When a dilute Re solute in Ta11ReGe24 (space group C222) is calculated with r2SCAN, the dopant solution energy is 0.85 eV, the enthalpy of solution of the dopant at saturation is 1.20 eV, the solute misfit volume ΔV is -4.1 Å³ and the dopant–vacancy binding energy is 0.35 eV.
When a dilute Th solute in B16 Th1 Y7 (space group P6/mmm) is calculated with LDA, the dopant solution energy is 0.57 eV, the enthalpy of solution of the dopant at saturation is 0.64 eV, the solute misfit volume ΔV is 4.0 Å³ and the dopant–vacancy binding energy is 0.31 eV.
We ran r2SCAN on a dilute As solute in As1 Mo8 Si15 (space group P4mm) and found that its dopant solution energy is 0.45 eV, its enthalpy of solution of the dopant at saturation is 0.70 eV and its solute misfit volume ΔV is 2.8 Å³.
We ran r2SCAN on a dilute Os solute in Mo15 Os1 W16 (space group Immm) (remark: with the Os on W) and found that its dopant solution energy is 0.57 eV, its enthalpy of solution of the dopant at saturation is 0.64 eV, its solute misfit volume ΔV is -1.7 Å³ and its dopant–vacancy binding energy is 0.47 eV.